rev-vdW-DF2 run on low-cristobalite SiO2(101) (single-silanol coverage: 4.9 nm⁻²), band of the O-H stretch of hydrogen-bonded OH bonded to Si and Zr (one mode per cell) at the reacting site after the step O-SiMe3* + ZrCl4 → O-ZrCl3* + SiMe3Cl (earlier: SiMe3(NMe2) binds at O-H and loses NMe2 as HNMe2), 1.6 nm² cell (remark: not checked against measurements; the product may have lower forms) finished: IR intensity per cell from the dynamic dipole normal to the surface = 0.1 km/mol
r2SCAN+rVV10 run on Si(100)-(2×1), with one H on each dimer atom, band of the C-C stretch of CH3 bonded to C (mixed with the N-C stretch of CH2 bonded to C and N; Si-N stretch of N bonded to two C and Si; the lower in wavenumber of 2 such; one mode per cell) at the reacting site after the step Si-H* + Hf(NEtMe)4 → Si-NEtMe* + HfH(NEtMe)3, 1.2 nm² cell (remark: not checked against measurements; the product may have lower forms) finished: IR intensity per cell from the dynamic dipole normal to the surface = 14 km/mol
PBEsol run on a-InGaZnO4 with 6.9 surface OH sites per nm², band of the Ga-O stretch of OH bonded to Ga (the lower in wavenumber of 2 such; one mode per cell) at the reacting site before the step O-ZrCl3* + H2O → O-ZrCl2(OH)* + HCl (earlier: ZrCl4 binds at O-H and loses Cl as HCl), 1.2 nm² cell (remark: not checked against measurements; one small patch, and a learned potential made the glass; other bonds also changed, which the equation doesn't show) finished: IR intensity per cell from the dynamic dipole normal to the surface = 1.5 km/mol
PBEsol run on NH2/NH-terminated β-Si3N4(0001) (6.0 NH2 nm⁻², 6.0 NH nm⁻²), band of the N-H stretch of hydrogen-bonded NH bonded to two Si (the lower in wavenumber of 2 such; one mode per cell) at the reacting site after the step N-H* + SiCl4 → N-SiCl3* + HCl, 1.5 nm² cell (remark: not checked against measurements; the product may have lower forms) finished: IR intensity per cell from the dynamic dipole normal to the surface = 190 km/mol